DFT results

crystal, space group, case, experiment, theory, result
cubic BaTiO3, Pm-3m, -0.8% biaxial strain in the (001) plane, "unstrained BaTiO3 (Pm-3m): band gap 3.41 eV (thermal gap from high-temperature equilibrium conductivity (above 600 C), conductivity minimum vs PO2)", HSE06 hybrid DFT, computed min. direct gap 3.275 eV
MnIr3Al2, P-3m1, spins parallel, -, r2SCAN meta-GGA, largest single-site spin moment (m_max) 3.804 Bohr magnetons
O4Pb3, "Pbam, #55", -, "O4Pb3 (red lead, P42/mbc): band gap 2.14 eV", HSE06 hybrid DFT, computed band gap 2.04 eV
TiZn3Zr2, "P4/mmm, #123", -, -, GGA-PBEsol, softest optical mode frequency at q = 0 (negative if unstable) 105.4 cm-1